Relaxed structures from a DFT study of B substituting for Si at the Σ5 (310)[001] symmetric tilt grain boundary in diamond-cubic Si

They can include metastable forms and reference structures, such as a clean host or a free molecule. Learned potentials proposed many of the starting structures, and made any amorphous part.

A periodic cell (BSi143), relaxed in r2SCAN:
144
Lattice="5.4442 8.6081 0 -5.4442 8.6081 0 0 0 31.271" pbc="T T T"
Si -0.726 3.435 0.395
Si -0.728 12.044 0.395
Si -2.535 10.491 0.922
Si 2.91 10.491 0.919
Si -1.739 5.477 1.001
Si -1.741 14.087 0.997
Si -0.309 7.256 1.706
Si -0.31 15.864 1.704
Si 1.07 3.035 1.907
Si 1.071 11.642 1.903
Si -1.616 9.047 2.577
Si 3.826 9.046 2.575
Si 2.348 4.787 2.76
Si 2.349 13.389 2.764
Si 1.02 6.534 3.532
Si 1.024 15.141 3.526
Si -0.256 2.093 3.591
Si -0.252 10.703 3.59
Si -3.007 8.226 4.339
Si 2.437 8.227 4.341
Si -1.66 3.853 4.403
Si -1.652 12.469 4.391
Si -0.319 5.614 5.243
Si -0.304 14.223 5.242
Si -4.349 9.9 5.313
Si 1.096 9.904 5.317
Si -1.685 7.336 6.11
Si 3.77 7.333 6.103
Si -2.999 11.64 6.134
Si 2.449 11.633 6.163
Si 1.056 4.761 6.962
Si -0.285 9.021 6.998
Si 5.163 9.022 7.002
Si 1.067 13.379 6.974
Si 2.423 6.459 7.846
Si -1.641 10.77 7.846
Si -3.02 6.479 7.877
Si 3.808 10.753 7.882
Si -0.28 3.897 8.697
Si 1.057 8.171 8.736
Si -0.281 12.504 8.689
Si -4.41 8.184 8.764
Si -1.647 5.606 9.615
Si -2.999 9.91 9.56
Si 2.465 9.854 9.6
Si -1.683 14.19 9.6
Si 1.074 3.035 10.41
Si 1.102 11.62 10.37
Si -0.249 7.301 10.488
Si -0.358 15.931 10.473
Si -1.637 9.06 11.283
Si 2.449 13.292 11.337
Si 2.429 4.727 11.377
Si 3.628 8.951 11.468
Si -0.303 2.146 12.078
Si -0.191 10.772 12.106
Si 1.015 14.99 12.135
Si 1.2 6.595 12.241
Si -3.086 8.12 12.894
B 2.372 8.13 12.902
Si -1.581 3.878 13.08
Si -1.575 12.457 13.078
Si 1.233 9.683 13.652
Si -4.364 9.873 13.751
Si -0.252 5.686 13.908
Si -0.363 14.316 13.931
Si 3.549 7.507 14.459
Si -1.717 7.421 14.641
Si -2.487 11 14.715
Si 2.922 11.017 14.7
Si -0.643 9.445 15.178
Si 4.701 9.452 15.223
Si 0.731 5.171 16
Si 0.711 13.812 15.988
Si -2.91 6.728 16.529
Si 2.526 6.757 16.459
Si 1.743 3.118 16.59
Si 1.719 11.751 16.57
Si 0.299 1.343 17.296
Si 0.309 9.963 17.287
Si -1.071 5.569 17.505
Si -1.092 14.218 17.479
Si -3.83 8.176 18.176
Si 1.617 8.174 18.152
Si -2.366 3.824 18.34
Si -2.354 12.453 18.344
Si -1.033 2.081 19.114
Si -1.028 10.7 19.106
Si 0.251 6.527 19.179
Si 0.24 15.131 19.177
Si -2.441 9.008 19.93
Si 2.998 8.994 19.925
Si 1.651 4.762 19.979
Si 1.646 13.366 19.974
Si 0.302 3.007 20.824
Si 0.305 11.61 20.825
Si -1.1 7.332 20.9
Si 4.342 7.327 20.905
Si -2.454 5.591 21.722
Si 2.993 5.587 21.731
Si -3.777 9.899 21.69
Si 1.67 9.893 21.687
Si -1.067 3.862 22.547
Si -1.064 12.465 22.549
Si -5.165 8.205 22.591
Si 0.279 8.204 22.592
Si -3.813 6.46 23.436
Si 1.63 6.459 23.44
Si -2.427 10.765 23.438
Si 3.018 10.765 23.435
Si 0.278 4.716 24.285
Si -1.065 9.061 24.326
Si 4.38 9.062 24.326
Si 0.28 13.323 24.284
Si -2.45 7.332 25.146
Si 2.995 7.332 25.147
Si 1.669 3.025 25.186
Si 1.67 11.632 25.185
Si 0.308 1.307 26.049
Si -1.102 5.592 25.975
Si 0.308 9.915 26.048
Si -1.1 14.199 25.974
Si -2.443 3.919 26.947
Si -3.792 8.158 26.897
Si 1.652 8.158 26.898
Si -2.443 12.528 26.946
Si 0.25 6.395 27.698
Si 0.25 15.003 27.697
Si -1.028 2.225 27.76
Si -1.029 10.833 27.759
Si -2.353 9.086 28.53
Si 3.091 9.087 28.529
Si 1.613 4.74 28.713
Si 1.613 13.348 28.714
Si -1.075 7.335 29.385
Si 4.37 7.336 29.383
Si 0.306 2.951 29.582
Si 0.304 11.559 29.581
Si -3.709 9.781 30.292
Si 1.735 9.781 30.291
Si -2.915 6.184 30.37
Si 2.53 6.186 30.367
Si -4.721 7.738 30.892
Si 0.723 7.738 30.893

A periodic cell (BSi143), relaxed in r2SCAN:
144
Lattice="5.4442 8.6081 0 -5.4442 8.6081 0 0 0 31.271" pbc="T T T"
Si -0.725 3.438 0.396
Si -0.725 12.043 0.4
Si -2.534 10.494 0.925
Si 2.911 10.494 0.921
Si -1.739 5.481 0.999
Si -1.737 14.088 0.999
Si -0.308 7.26 1.708
Si -0.31 15.869 1.708
Si 1.071 3.041 1.909
Si 1.071 11.64 1.913
Si -1.615 9.051 2.58
Si 3.826 9.052 2.578
Si 2.353 4.792 2.765
Si 2.348 13.397 2.76
Si 1.024 6.538 3.532
Si 1.025 15.145 3.53
Si -0.259 2.103 3.594
Si -0.252 10.703 3.606
Si -3.004 8.233 4.344
Si 2.438 8.237 4.347
Si -1.665 3.865 4.398
Si -1.65 12.473 4.397
Si -0.315 5.622 5.244
Si -4.349 9.906 5.31
Si 1.092 9.898 5.338
Si -0.303 14.234 5.251
Si -1.678 7.338 6.108
Si 3.767 7.337 6.103
Si -2.999 11.649 6.141
Si 2.435 11.657 6.156
Si 1.056 4.765 6.962
Si -0.285 9.015 7.038
Si 5.162 9.034 7.002
Si 1.056 13.392 6.992
Si -1.642 10.77 7.848
Si 3.802 10.769 7.848
Si -2.999 6.489 7.884
Si 2.42 6.477 7.854
Si -0.279 3.904 8.703
Si -4.39 8.189 8.743
Si -0.315 12.534 8.714
Si 1.033 8.131 8.788
Si 2.436 9.887 9.547
Si -1.63 5.616 9.624
Si -2.981 9.916 9.578
Si -1.741 14.198 9.632
Si 1.103 3.065 10.405
Si 1.08 11.629 10.364
Si -0.334 15.921 10.44
Si -0.16 7.212 10.638
Si -1.614 9.01 11.275
Si 3.716 9.012 11.311
Si 2.444 13.303 11.333
Si 2.259 4.899 11.437
Si -0.289 2.194 12.064
B 1.014 6.4 12.139
Si -0.293 10.844 12.074
Si 1.012 14.991 12.131
Si 2.18 7.961 12.829
Si -3.092 8.132 12.893
Si -1.577 3.906 13.072
Si -1.689 12.514 13.052
Si -0.158 5.745 13.745
Si 1.068 9.847 13.702
Si -4.385 9.876 13.733
Si -0.337 14.269 13.935
Si -1.686 7.413 14.598
Si 3.649 7.434 14.589
Si -2.543 11.036 14.709
Si 2.91 11.029 14.68
Si -0.735 9.484 15.217
Si 4.691 9.462 15.212
Si 0.731 5.197 15.918
Si 0.727 13.784 15.995
Si -2.894 6.722 16.492
Si 2.536 6.721 16.518
Si 1.713 3.147 16.586
Si 1.732 11.732 16.583
Si 0.297 1.349 17.29
Si 0.303 9.959 17.298
Si -1.054 5.568 17.46
Si -1.07 14.183 17.503
Si -3.82 8.172 18.147
Si 1.615 8.17 18.164
Si -2.34 3.826 18.331
Si -2.358 12.432 18.345
Si -1.026 2.077 19.116
Si -1.028 10.689 19.116
Si 0.252 6.51 19.165
Si 0.262 15.128 19.177
Si -2.441 8.992 19.923
Si 3.003 8.993 19.929
Si 1.656 4.755 19.979
Si 1.665 13.363 19.969
Si 0.312 2.999 20.826
Si 0.315 11.61 20.822
Si -1.097 7.317 20.891
Si 4.352 7.324 20.899
Si -2.444 5.581 21.725
Si 3.002 5.584 21.726
Si -3.769 9.889 21.687
Si 1.673 9.891 21.689
Si -1.058 3.853 22.549
Si -1.056 12.464 22.547
Si -5.159 8.2 22.59
Si 0.283 8.197 22.583
Si -3.808 6.455 23.436
Si 1.637 6.456 23.435
Si -2.418 10.759 23.433
Si 3.024 10.759 23.437
Si 0.286 4.711 24.284
Si -1.058 9.055 24.322
Si 4.385 9.057 24.326
Si 0.286 13.32 24.284
Si -2.444 7.328 25.146
Si 2.999 7.328 25.146
Si 1.677 3.019 25.183
Si 1.675 11.628 25.186
Si 0.314 1.303 26.047
Si -1.095 5.588 25.974
Si 0.313 9.91 26.046
Si -1.096 14.196 25.974
Si -2.438 3.917 26.947
Si -3.787 8.155 26.897
Si 1.656 8.155 26.898
Si -2.437 12.524 26.946
Si 0.254 6.392 27.697
Si 0.254 15.001 27.697
Si -1.023 2.223 27.76
Si -1.024 10.83 27.759
Si -2.349 9.085 28.531
Si 3.095 9.085 28.53
Si 1.618 4.737 28.713
Si 1.617 13.346 28.714
Si -1.071 7.334 29.384
Si 4.374 7.334 29.384
Si 0.309 2.95 29.583
Si 0.308 11.557 29.584
Si -3.705 9.781 30.294
Si 1.739 9.781 30.292
Si -2.912 6.185 30.368
Si 2.533 6.184 30.368
Si -4.719 7.738 30.894
Si 0.726 7.737 30.893

A periodic cell (BSi143), relaxed in r2SCAN:
144
Lattice="5.4442 8.6081 0 -5.4442 8.6081 0 0 0 31.271" pbc="T T T"
Si -0.733 3.426 0.396
Si -0.734 12.032 0.394
Si -2.541 10.481 0.92
Si 2.904 10.481 0.92
Si -1.745 5.469 0.999
Si -1.745 14.075 0.996
Si -0.317 7.25 1.707
Si -0.316 15.851 1.711
Si 1.065 3.026 1.905
Si 1.063 11.632 1.904
Si -1.628 9.04 2.579
Si 3.823 9.038 2.573
Si 2.344 4.778 2.758
Si 2.34 13.384 2.758
Si 1.022 6.528 3.526
Si 1.014 15.126 3.54
Si -0.262 2.086 3.59
Si -0.261 10.695 3.592
Si -3.021 8.222 4.345
Si 2.439 8.222 4.342
Si -1.664 3.85 4.388
Si -1.662 12.462 4.393
Si -0.32 5.61 5.231
Si -4.364 9.897 5.321
Si 1.091 9.892 5.314
Si -0.316 14.209 5.263
Si -1.683 7.326 6.098
Si 3.771 7.335 6.109
Si -3.006 11.636 6.138
Si 2.44 11.636 6.141
Si 1.049 4.759 6.953
Si -0.29 9.016 7.001
Si 5.153 9.036 7.029
Si 1.052 13.346 6.994
Si -3.026 6.459 7.848
Si 2.417 6.462 7.843
Si -1.642 10.766 7.844
Si 3.774 10.776 7.873
Si -0.292 3.914 8.693
Si -4.366 8.177 8.75
Si 1.045 8.156 8.741
Si -0.269 12.469 8.745
Si -1.699 5.594 9.607
Si -2.945 9.891 9.589
Si 2.388 9.921 9.583
Si -1.676 14.183 9.573
Si 1.107 3.023 10.354
Si -0.31 15.908 10.438
Si -0.325 7.333 10.479
Si 0.932 11.531 10.565
Si 2.491 4.655 11.35
Si 3.772 9.052 11.272
Si 2.39 13.258 11.331
Si -1.498 9.239 11.361
Si -0.257 2.215 12.062
Si 1.049 6.36 12.134
B -0.247 10.802 12.066
Si 1.052 15.017 12.136
Si -3.041 8.181 12.862
Si 2.296 8.176 12.898
Si -1.444 12.28 12.944
Si -1.63 3.864 13.073
Si 0.92 9.972 13.555
Si -4.378 9.876 13.74
Si -0.311 5.653 13.938
Si -0.324 14.212 13.893
Si -1.737 7.436 14.638
Si 3.677 7.404 14.612
Si -2.516 11.027 14.688
Si 2.837 10.992 14.651
Si -0.726 9.481 15.211
Si 4.681 9.458 15.213
Si 0.719 5.165 16.013
Si 0.716 13.777 15.988
Si -2.92 6.716 16.523
Si 2.524 6.715 16.528
Si 1.74 3.123 16.583
Si 1.726 11.727 16.579
Si 0.295 1.348 17.288
Si 0.305 9.953 17.294
Si -1.081 5.569 17.512
Si -1.077 14.174 17.503
Si -3.842 8.167 18.167
Si 1.609 8.167 18.173
Si -2.358 3.81 18.344
Si -2.356 12.422 18.353
Si -1.029 2.071 19.12
Si -1.03 10.676 19.118
Si 0.248 6.512 19.191
Si 0.247 15.117 19.186
Si -2.448 8.985 19.931
Si 3.002 8.985 19.935
Si 1.649 4.745 19.984
Si 1.648 13.35 19.978
Si 0.305 2.991 20.832
Si 0.305 11.596 20.83
Si -1.108 7.314 20.908
Si 4.34 7.311 20.908
Si -2.453 5.57 21.73
Si 2.992 5.572 21.734
Si -3.778 9.88 21.694
Si 1.667 9.88 21.694
Si -1.068 3.843 22.554
Si -5.166 8.189 22.595
Si 0.277 8.19 22.595
Si -1.067 12.45 22.553
Si -3.817 6.442 23.44
Si 1.626 6.444 23.441
Si -2.427 10.748 23.442
Si 3.017 10.748 23.442
Si 0.277 4.7 24.289
Si -1.068 9.044 24.33
Si 4.376 9.044 24.33
Si 0.277 13.307 24.289
Si -2.453 7.315 25.149
Si 2.991 7.316 25.15
Si 1.665 3.008 25.188
Si 1.665 11.615 25.189
Si -1.106 5.575 25.977
Si -1.106 14.184 25.977
Si 0.304 1.29 26.051
Si 0.304 9.898 26.052
Si -2.447 3.904 26.949
Si -3.797 8.142 26.899
Si 1.648 8.142 26.9
Si -2.447 12.512 26.949
Si 0.245 6.379 27.699
Si 0.245 14.988 27.7
Si -1.033 2.21 27.762
Si -1.034 10.818 27.761
Si -2.359 9.072 28.531
Si 3.087 9.072 28.532
Si 1.608 4.725 28.715
Si 1.609 13.333 28.715
Si -1.08 7.322 29.384
Si 4.365 7.321 29.387
Si 0.299 2.937 29.584
Si 0.299 11.545 29.582
Si -3.716 9.767 30.293
Si 1.73 9.769 30.291
Si -2.92 6.172 30.368
Si 2.523 6.173 30.368
Si -4.726 7.723 30.897
Si 0.716 7.727 30.893
